{"formula": "Sr2RhIrIn4", "sg": "Amm2", "xc": "DFT (r2SCAN)", "number of electrons in occupied 4d states per Rh atom": 8.6, "Rh 4d-band center vs. E_F (occupied states) [eV]": -1.96, "number of electrons in occupied 5d states per Ir atom": 8.4, "Ir 5d-band center vs. E_F (occupied states) [eV]": -2.10, "number of electrons in occupied 5s states per In atom": 1.2, "In 5s-band center vs. E_F (occupied states) [eV]": -5.66}
{"formula": "Rb₆Be₈O₁₁", "sg": "P1̄, No. 2", "xc": "DFT (r2SCAN)", "number of electrons in occupied 4p states per Rb atom": 5.9, "band center ε_4p − E_VBM of occupied Rb states [eV]": -9.89, "number of electrons in occupied 2p states per O atom": 5.1, "band center ε_2p − E_VBM of occupied O states [eV]": -1.99}
{"formula": "Mn₃Fe(PO₄)₆", "sg": "R3, No. 146", "xc": "r2SCAN+U", "plasma frequency [eV]": 0.51, "Fermi-surface rms average of v_F [×10⁵ m/s]": 0.52, "ρ_0λ product [×10⁻¹⁶ Ω m²]": 107, "minimum unscreened plasma frequency [eV]": 0.44, "ω_p,max [eV]": 0.63, "product of resistivity and electron mean free path along the most favourable axis [×10⁻¹⁶ Ω m²]": 74.8}
{"formula": "LaScZrIr₂", "sg": "I4̄m2, No. 119", "xc": "DFT (r2SCAN)", "product of resistivity and electron mean free path along the least favourable axis [×10⁻¹⁶ Ω m²]": 27.5}
{"formula": "Na₆HgTe₄", "sg": "Imm2, No. 44", "xc": "r2SCAN+rVV10", "calculated VBM–CBM gap [eV]": 0.7}
{"formula": "Ca₈Y", "sg": "I4/mmm, No. 139", "xc": "DFT (r2SCAN)", "first-neighbor distance r(Ca–Ca) [angstrom]": 3.82, "shortest Ca–Y bond length [angstrom]": 3.85}
{"formula": "MnFe3Sb2(PO4)6", "sg": "P1", "xc": "r2SCAN+U", "calculated minimum direct energy gap [eV]": 2.03, "calculated band gap with SOC [eV]": 2.00}
{"formula": "K₃UO₂F₅", "sg": "I4₁/a, No. 88", "xc": "hybrid DFT (HSE06)", "calculated minimum direct energy gap [eV]": 5.18, "calculated band gap with SOC [eV]": 4.76, "calculated lowest direct energy gap with spin–orbit effects [eV]": 4.76}
{"formula": "Sc₂ZnB₂", "sg": "Cmmm, No. 65", "xc": "DFT (r2SCAN)", "absorption cross section per particle volume (C_abs/V) for a small sphere immersed in water, 400 to 700 nm [μm²/μm³]": 16, "absorption cross section per particle volume (C_abs/V) for a small sphere immersed in water, 700 to 1350 nm [μm²/μm³]": 12}
{"formula": "antiperovskite Pr₃InN", "xc": "r2SCAN+rVV10", "average partial charge on praseodymium by Bader partitioning [e]": 1.29, "average partial charge on indium by Bader partitioning [e]": -1.95, "average partial charge on nitrogen by Bader partitioning [e]": -1.91}
{"formula": "Ba₂InZrO₆", "sg": "P4/mmm, No. 123", "xc": "DFT (r2SCAN)", "free-carrier plasma energy without interband screening [eV]": 1.94, "minimum principal-axis bare plasma energy ħω_p,min [eV]": 1.85, "energy of the lowest plasmon mode [eV]": 1.55, "transparency window width above the plasmon energy [eV]": 3.86, "α_s (opaque sample) [%]": 77, "visible light transmittance of a 10 nm film [%]": 98}
{"formula": "Sb₄As₃Se", "sg": "Pm, No. 6", "xc": "r2SCAN+rVV10", "DOS at E_F with SOC [per eV per atom]": 0.35}